First-principles data

- Pd3Be [Cmcm, no. 63], (001) top surface, current in that plane and perpendicular to [100], single crystal with fully diffuse surfaces: r²SCAN + a Boltzmann size-effect model (remark: not checked against measurements; its bulk resistivity comes from a calculation that missed its lab check) electrical resistivity as a 5 nm thin film at 295 K 19.7 uOhm cm, electrical resistivity as a 10 nm thin film at 295 K 12.8 uOhm cm, electrical resistivity as a 20 nm thin film at 295 K 9.06 uOhm cm
- Pd2In [Pnma, no. 62], (110) top surface, current in that plane and perpendicular to [1-10], single crystal with fully diffuse surfaces: r²SCAN + a Boltzmann size-effect model (remark: not checked against measurements; its bulk resistivity comes from a calculation that missed its lab check) electrical resistivity as a 5 nm thin film at 295 K 12.8 uOhm cm, electrical resistivity as a 10 nm thin film at 295 K 10.2 uOhm cm, electrical resistivity as a 20 nm thin film at 295 K 8.72 uOhm cm